Simulation summary

| Formula | Case | Functional | Remark | Standard Gibbs free energy change at 25 °C [kJ mol⁻¹] |
|---|---|---|---|---|
| aqueous conversion of [Y(HO2)(H2O)6]²⁺ (distorted dodecahedral, singlet, ligand bound by 1 O and 1 OH, protonated at coordinated O) to [Y(HO2)(H2O)7]²⁺ (dodecahedral, singlet, ligand bound by 1 O, protonated at O) | balanced by liquid water; ligand, in any protonation state: peroxide | r²SCAN-D4/SMD//B3LYP-D4 with no outer waters | not checked against measurements | 13.2 |